With harmonic transition-state theory on optB88-vdW//rev-vdW-DF2, we obtain for the reaction N2H4* → NH2NH* + H* on Rh(211) precovered with 5.6 Cl per nm² (1.07 nm² cell) (remark: the same calculation in rev-vdW-DF2 missed its lab check on clean surfaces' barriers; the layer rearranges into a higher form than its reference, and a lower one may exist) a base-10 logarithm of the forward reaction rate constant in s⁻¹ at 200 °C of 3.1, a base-10 logarithm of the forward reaction rate constant in s⁻¹ at 300 °C of 4.9, a base-10 logarithm of the forward reaction rate constant in s⁻¹ at 400 °C of 6.1 and a log10(k_rev/s⁻¹) at 300 °C, per site at unit coverages of 6.2. Calculations on the reaction Mo(CH2CHCH2)Cp(CO)2* + O* → Mo(CH2CHCH2)Cp(CO)* + CO2* on Mo(321) with harmonic transition-state theory on rev-vdW-DF2 (remark: this method missed its lab check on barriers; an adsorbate's ring lies on the surface, and has nearly left its metal; the barrier may be too low, as DFT didn't follow the whole path) yield a log10 of the site-normalized forward rate constant in s⁻¹ at unit coverages, 200 °C of -11.7, a log10 of the site-normalized forward rate constant in s⁻¹ at unit coverages, 300 °C of -7.3, a log10 of the site-normalized forward rate constant in s⁻¹ at unit coverages, 400 °C of -4.3 and a log10(k_rev/s⁻¹) at 300 °C, per site at unit coverages of -3.5. Calculations on *CH3C(CH2)CH3 → *CH3C(CH2)CH2 + *H on NiAl(100) (Al-terminated) with harmonic transition-state theory on rev-vdW-DF2 (remark: this method missed its lab check on barriers) yield a base-10 logarithm of the forward reaction rate constant in s⁻¹ at 200 °C of 2.8, a base-10 logarithm of the forward reaction rate constant in s⁻¹ at 300 °C of 4.5, a base-10 logarithm of the forward reaction rate constant in s⁻¹ at 400 °C of 5.7, a log10(k_rev/s⁻¹) at 300 °C, per site at unit coverages of 0.5 and a base-10 logarithm of the reactive sticking coefficient at 300 °C of 0.0. With harmonic transition-state theory on rev-vdW-DF2, we obtain for the reaction Al(CH3)Cl* → Al(CH3)* + Cl* on Al/Ru-terminated RuAl(110) (remark: this method missed its lab check on barriers) a base-10 logarithm of the forward reaction rate constant in s⁻¹ at 200 °C of 11.5, a base-10 logarithm of the forward reaction rate constant in s⁻¹ at 300 °C of 11.7, a base-10 logarithm of the forward reaction rate constant in s⁻¹ at 400 °C of 11.8 and a log10(k_rev/s⁻¹) at 300 °C, per site at unit coverages of 10.9. With harmonic transition-state theory on rev-vdW-DF2, we obtain for the reaction SiH2I2* → SiHI2* + H* on Si-terminated tetragonal MoSi2(112) precovered with 14.5 F per nm² (1.24 nm² cell) (remark: this method missed its lab check on clean surfaces' barriers; the surface itself rearranges; an adsorbed state may be short-lived; the layer has a lower arrangement that the search missed; the layer rearranges into a higher form than its reference, and a lower one may exist; may include a further rebuilding of the surface) a base-10 logarithm of the forward reaction rate constant in s⁻¹ at 200 °C of -0.4, a base-10 logarithm of the forward reaction rate constant in s⁻¹ at 300 °C of 1.8 and a base-10 logarithm of the forward reaction rate constant in s⁻¹ at 400 °C of 3.4. With harmonic transition-state theory on r2SCAN+rVV10//rev-vdW-DF2, we obtain for the reaction CH3OH* → CH3O* + H* on Ru(0001) precovered with 5.9 C2H5 per nm² (1.02 nm² cell) (remark: the same calculation in rev-vdW-DF2 missed its lab check on clean surfaces' barriers) a base-10 logarithm of the forward reaction rate constant in s⁻¹ at 200 °C of 4.5, a base-10 logarithm of the forward reaction rate constant in s⁻¹ at 300 °C of 5.7, a base-10 logarithm of the forward reaction rate constant in s⁻¹ at 400 °C of 6.6, a log10(k_rev/s⁻¹) at 300 °C, per site at unit coverages of 3.2 and a log10(reaction probability per collision from the gas) at 300 °C, site blocking by the layer ignored of -6.5. With harmonic transition-state theory on r2SCAN+rVV10//rev-vdW-DF2, we obtain for the loss of one I atom from adsorbed SiH3I to the Co/Si-terminated CoSi2(110) surface, leaving SiH3* and I* (remark: the same calculation in rev-vdW-DF2 missed its lab check on barriers; it probably has a faster way to split) a base-10 logarithm of the forward reaction rate constant in s⁻¹ at 200 °C of 11.3, a base-10 logarithm of the forward reaction rate constant in s⁻¹ at 300 °C of 11.5, a base-10 logarithm of the forward reaction rate constant in s⁻¹ at 400 °C of 11.7, a log10(k_rev/s⁻¹) at 300 °C, per site at unit coverages of 7.1 and a base-10 logarithm of the reactive sticking coefficient at 300 °C of 0.0. Calculations on the reaction H2O* + I* → HI* + OH* on Al/Cu-terminated θ-CuAl2(101) with harmonic transition-state theory on RPBE//rev-vdW-DF2 yield a log10 of the site-normalized forward rate constant in s⁻¹ at unit coverages, 200 °C of 4.8, a log10 of the site-normalized forward rate constant in s⁻¹ at unit coverages, 300 °C of 6.1, a log10 of the site-normalized forward rate constant in s⁻¹ at unit coverages, 400 °C of 7.0 and a log10(k_rev/s⁻¹) at 300 °C, per site at unit coverages of 11.6. Calculations on the reaction dmap* → CH3N(CH3)CH2C(CH3)O* + H* on Al/Cu-terminated η2-CuAl(001) (axes b < c < a) (dmap: 1-dimethylamino-2-propoxide) with harmonic transition-state theory on RPBE//rev-vdW-DF2 yield a base-10 logarithm of the forward reaction rate constant in s⁻¹ at 200 °C of -2.0, a base-10 logarithm of the forward reaction rate constant in s⁻¹ at 300 °C of 0.6, a base-10 logarithm of the forward reaction rate constant in s⁻¹ at 400 °C of 2.5 and a log10(k_rev/s⁻¹) at 300 °C, per site at unit coverages of 3.0. Calculations on the reaction HfCp(NH)* → Hf(NH)* + (Cp)* on Hf/N-terminated HfN(100) with harmonic transition-state theory on r2SCAN+rVV10//rev-vdW-DF2 (remark: the same calculation in rev-vdW-DF2 missed its lab check on barriers) yield a base-10 logarithm of the forward reaction rate constant in s⁻¹ at 200 °C of -4.7, a base-10 logarithm of the forward reaction rate constant in s⁻¹ at 300 °C of -1.5, a base-10 logarithm of the forward reaction rate constant in s⁻¹ at 400 °C of 0.6 and a log10(k_rev/s⁻¹) at 300 °C, per site at unit coverages of 6.8. With harmonic transition-state theory on optB88-vdW//rev-vdW-DF2, we obtain for the reaction NH2* + O* → NH* + OH* on Al-terminated D023-ZrAl3(110) (remark: the same calculation in rev-vdW-DF2 missed its lab check on barriers) a log10 of the site-normalized forward rate constant in s⁻¹ at unit coverages, 200 °C of -0.1, a log10 of the site-normalized forward rate constant in s⁻¹ at unit coverages, 300 °C of 2.2, a log10 of the site-normalized forward rate constant in s⁻¹ at unit coverages, 400 °C of 3.8 and a log10(k_rev/s⁻¹) at 300 °C, per site at unit coverages of 7.6. With harmonic transition-state theory on RPBE//rev-vdW-DF2, we obtain for the reaction CO2* → CO* + O* on Sc/Si-terminated ScSi(010) (axes c < a < b) (remark: the saddle has no imaginary mode on a rigid slab) a base-10 logarithm of the forward reaction rate constant in s⁻¹ at 200 °C of 4.6, a base-10 logarithm of the forward reaction rate constant in s⁻¹ at 300 °C of 6.1, a base-10 logarithm of the forward reaction rate constant in s⁻¹ at 400 °C of 7.2, a log10(k_rev/s⁻¹) at 300 °C, per site at unit coverages of 1.9 and a base-10 logarithm of the reactive sticking coefficient at 300 °C of 0.0. Calculations on the reaction Ir(CH2CHCH2)3* → Ir(CH2CHCH2)2(CH2CHCH)* + H* on Ir(111) precovered with 5.6 NH per nm² (1.61 nm² cell) with harmonic transition-state theory on r2SCAN+rVV10//rev-vdW-DF2 (remark: the same calculation in rev-vdW-DF2 missed its lab check on clean surfaces' barriers; the layer has a lower arrangement that the search missed; the search may have missed a lower arrangement of the layer; may be too fast, as any rise to the separated fragments isn't counted) yield a base-10 logarithm of the forward reaction rate constant in s⁻¹ at 200 °C of 7.0, a base-10 logarithm of the forward reaction rate constant in s⁻¹ at 300 °C of 8.0, a base-10 logarithm of the forward reaction rate constant in s⁻¹ at 400 °C of 8.7 and a log10(reaction probability per collision from the gas) at 300 °C, site blocking by the layer ignored of -1.8. Calculations on the reaction Al(C2H5)F* → AlF* + C2H5* on Al-terminated Ni2Al3(10-11) with harmonic transition-state theory on rev-vdW-DF2 (remark: this method missed its lab check on barriers; the barrier may be too low, as DFT didn't follow the whole path) yield a base-10 logarithm of the forward reaction rate constant in s⁻¹ at 200 °C of 8.4, a base-10 logarithm of the forward reaction rate constant in s⁻¹ at 300 °C of 9.1, a base-10 logarithm of the forward reaction rate constant in s⁻¹ at 400 °C of 9.6 and a log10(k_rev/s⁻¹) at 300 °C, per site at unit coverages of 5.7. Calculations on the reaction Si3H8* → SiH3SiH2* + SiH3* on Co/Si-terminated CoSi(100) precovered with 3.2 Me-amd per nm² (1.56 nm² cell, Me-amd: N,N'-dimethylacetamidinate) with harmonic transition-state theory on rev-vdW-DF2 (remark: this method missed its lab check on clean surfaces' barriers; it may split as it lands; the layer has a lower arrangement that the search missed; the barrier may be far too high, as the path may not begin at the reactant's lowest pose; the barrier may be too low, as DFT didn't follow the whole path) yield a base-10 logarithm of the forward reaction rate constant in s⁻¹ at 200 °C of -8.5, a base-10 logarithm of the forward reaction rate constant in s⁻¹ at 300 °C of -5.2 and a base-10 logarithm of the forward reaction rate constant in s⁻¹ at 400 °C of -2.9. With harmonic transition-state theory on optB88-vdW//rev-vdW-DF2, we obtain for the reaction Si2H6* → 2 SiH3* on Ni-terminated δ-Ni2Si(100) (axes b < a < c) precovered with 5.7 Cl per nm² (1.05 nm² cell) (remark: the same calculation in rev-vdW-DF2 missed its lab check on clean surfaces' barriers; the layer rearranges into a higher form than its reference, and a lower one may exist; it may split as it lands; a lower path, on which other bonds change too, may exist) a base-10 logarithm of the forward reaction rate constant in s⁻¹ at 200 °C of 0.0, a base-10 logarithm of the forward reaction rate constant in s⁻¹ at 300 °C of 2.1 and a base-10 logarithm of the forward reaction rate constant in s⁻¹ at 400 °C of 3.6. With harmonic transition-state theory on RPBE//rev-vdW-DF2, we obtain for the Langmuir–Hinshelwood step WCl5* + AlH3* → AlH3Cl* + WCl4* on W(110) (remark: close to its periodic image, so may depend on the cell's size; only an estimate, as no saddle converged) a log10 of the site-normalized forward rate constant in s⁻¹ at unit coverages, 200 °C of 10.2, a log10 of the site-normalized forward rate constant in s⁻¹ at unit coverages, 300 °C of 10.5, a log10 of the site-normalized forward rate constant in s⁻¹ at unit coverages, 400 °C of 10.7 and a log10(k_rev/s⁻¹) at 300 °C, per site at unit coverages of 2.1. With harmonic transition-state theory on rev-vdW-DF2, we obtain for the reaction SiH2I2* → SiHI2* + H* on Si-terminated tetragonal WSi2(112) precovered with 9.6 CO per nm² (1.24 nm² cell) (remark: this method missed its lab check on clean surfaces' barriers; the surface itself rearranges; the layer rearranges into a lower form than its reference; an adsorbed state may be short-lived; the layer has a lower arrangement that the search missed; counts from the reactant's rearranged layer; the search may have missed a lower arrangement of the layer; may include a further rebuilding of the surface; the layer is metastable; only an estimate, as no saddle converged) a base-10 logarithm of the forward reaction rate constant in s⁻¹ at 200 °C of -8.7, a base-10 logarithm of the forward reaction rate constant in s⁻¹ at 300 °C of -5.0 and a base-10 logarithm of the forward reaction rate constant in s⁻¹ at 400 °C of -2.4. With harmonic transition-state theory on optB88-vdW//rev-vdW-DF2, we obtain for the elementary step *SiI2CH3 → *SiICH3 + *I on the Si/Ti-terminated (131) facet of TiSi2 (C54 structure, a < b < c) (remark: the same calculation in rev-vdW-DF2 missed its lab check on barriers) a base-10 logarithm of the forward reaction rate constant in s⁻¹ at 200 °C of 12.6, a base-10 logarithm of the forward reaction rate constant in s⁻¹ at 300 °C of 12.6, a base-10 logarithm of the forward reaction rate constant in s⁻¹ at 400 °C of 12.6 and a log10(k_rev/s⁻¹) at 300 °C, per site at unit coverages of 9.9. With harmonic transition-state theory on optB88-vdW//rev-vdW-DF2, we obtain for the reaction cyclo[C(CH2CH3)(SiH3)CHCHCHCH]* → (EtCp)* + SiH3* on Ni/Si-terminated NiSi(010) (axes b < a < c) (remark: the same calculation in rev-vdW-DF2 missed its lab check on barriers) a base-10 logarithm of the forward reaction rate constant in s⁻¹ at 200 °C of 0.3, a base-10 logarithm of the forward reaction rate constant in s⁻¹ at 300 °C of 2.6, a base-10 logarithm of the forward reaction rate constant in s⁻¹ at 400 °C of 4.3 and a base-10 logarithm of the reactive sticking coefficient at 300 °C of 0.0. Calculations on Si2H6* → SiH3SiH2* + H* on Si-terminated IrSi(011) (b < a < c) with 5.1 F nm⁻² preadsorbed (slab area 1.57 × 10⁻¹⁴ cm² per cell) with harmonic transition-state theory on rev-vdW-DF2 (remark: this method missed its lab check on clean surfaces' barriers; an adsorbed state may be short-lived; it may split as it lands) yield a base-10 logarithm of the forward reaction rate constant in s⁻¹ at 200 °C of 11.3, a base-10 logarithm of the forward reaction rate constant in s⁻¹ at 300 °C of 11.5 and a base-10 logarithm of the forward reaction rate constant in s⁻¹ at 400 °C of 11.6. With harmonic transition-state theory on r2SCAN+rVV10//rev-vdW-DF2, we obtain for the reaction TiCl4* → TiCl3* + Cl* on Al-terminated γ-TiAl(110) precovered with 8.8 H per nm² (slab area 1.37 × 10⁻¹⁴ cm² per cell) (remark: the same calculation in rev-vdW-DF2 missed its lab check on clean surfaces' barriers; the energy of spin polarization is rev-vdW-DF2's; the slab's lower magnetic state isn't used; may be too fast, as any rise to the separated fragments isn't counted) a base-10 logarithm of the forward reaction rate constant in s⁻¹ at 200 °C of 7.7, a base-10 logarithm of the forward reaction rate constant in s⁻¹ at 300 °C of 8.7, a base-10 logarithm of the forward reaction rate constant in s⁻¹ at 400 °C of 9.3 and a log10(reaction probability per collision from the gas) at 300 °C, site blocking by the layer ignored of 0.0. Calculations on splitting of CHNH2* into NH2* + CH* on the mixed silicon/titanium-terminated Ti5Si3(0001) surface with harmonic transition-state theory on RPBE//rev-vdW-DF2 (remark: the program warned about an electronic state) yield a base-10 logarithm of the forward reaction rate constant in s⁻¹ at 200 °C of 7.4, a base-10 logarithm of the forward reaction rate constant in s⁻¹ at 300 °C of 8.6, a base-10 logarithm of the forward reaction rate constant in s⁻¹ at 400 °C of 9.4 and a log10(k_rev/s⁻¹) at 300 °C, per site at unit coverages of -1.6. With harmonic transition-state theory on RPBE//rev-vdW-DF2, we obtain for BHF2(ads) → BF2(ads) + H(ads) on the Pt(111) surface (remark: no saddle was found on the path) a base-10 logarithm of the forward reaction rate constant in s⁻¹ at 200 °C of 12.8, a base-10 logarithm of the forward reaction rate constant in s⁻¹ at 300 °C of 12.9, a base-10 logarithm of the forward reaction rate constant in s⁻¹ at 400 °C of 13.0, a log10(k_rev/s⁻¹) at 300 °C, per site at unit coverages of 6.4 and a base-10 logarithm of the reactive sticking coefficient at 300 °C of -2.2. Calculations on the reaction Mo(CH3NCH2)(N(CH3)2)* → Mo(N(CH3)2)* + CH3NCH2* on Si-terminated Mo3Si(110) precovered with 14.8 Si per nm² (1.35 nm² cell) with harmonic transition-state theory on r2SCAN+rVV10//rev-vdW-DF2 (remark: the same calculation in rev-vdW-DF2 missed its lab check on clean surfaces' barriers; the surface itself rearranges; the layer has a lower arrangement that the search missed; the saddle has no imaginary mode on a rigid slab) yield a base-10 logarithm of the forward reaction rate constant in s⁻¹ at 200 °C of 6.8, a base-10 logarithm of the forward reaction rate constant in s⁻¹ at 300 °C of 7.9, a base-10 logarithm of the forward reaction rate constant in s⁻¹ at 400 °C of 8.7 and a log10(k_rev/s⁻¹) at 300 °C, per site at unit coverages of 0.8.